Calculated properties

the study of doping limits (r2SCAN, against HSE06's band edges) predicts that Mg8B5N10I (Imma) has a n-type doping limit below the conduction-band bottom of -0.95 eV, a p-type doping limit above the valence-band top of 0.98 eV and a higher doping limit of 0.98 eV.

the study of doping limits (r2SCAN, against HSE06's band edges) predicts that cotunnite hafnium(IV) oxide has a n-type doping limit below the conduction-band bottom of -0.31 eV and a p-type doping limit above the valence-band top of 1.21 eV.

the study of doping limits (r2SCAN, against HSE06's band edges) gives zinc tin fluoride (ZnSnF4) (No. 2) a n-type doping limit below the conduction-band bottom of 1.62 eV and a p-type doping limit above the valence-band top of 1.75 eV.

the study of doping limits (r2SCAN+rVV10, against HSE06's band edges) gives SnICl (Pnma) a n-type doping limit below the conduction-band bottom of 1.25 eV.

the study of doping limits (r2SCAN, against HSE06's band edges) gives cesium barium niobium oxide (Cs2BaNb2O7) (No. 12) a n-type doping limit below the conduction-band bottom of -0.87 eV and a p-type doping limit above the valence-band top of 1.35 eV.

the study of doping limits (r2SCAN+rVV10, against HSE06's band edges) predicts that sodium yttrium telluride (NaYTe2) (No. 166) has a n-type doping limit below the conduction-band bottom of -0.56 eV and a p-type doping limit above the valence-band top of 0.01 eV.

the study of doping limits (r2SCAN, against HSE06's band edges) predicts that thallium tin fluoride (Tl2SnF6) (No. 164) has a n-type doping limit below the conduction-band bottom of 1.06 eV.

the study of doping limits (r2SCAN+rVV10, against HSE06's band edges) gives Ag2IBr (No. 166) a n-type doping limit below the conduction-band bottom of 1.01 eV.

the study of doping limits (r2SCAN, against HSE06's band edges) predicts that Cs2SiTe3 (No. 12) has a n-type doping limit below the conduction-band bottom of -0.05 eV.

the study of doping limits (r2SCAN+rVV10, against HSE06's band edges) gives Zn5TeSe4 (I-4m2) a n-type doping limit below the conduction-band bottom of 0.05 eV and a p-type doping limit above the valence-band top of -0.48 eV.

the study of doping limits (r2SCAN, against HSE06's band edges) predicts that disodium tin trioxide (No. 15) has a n-type doping limit below the conduction-band bottom of -0.61 eV.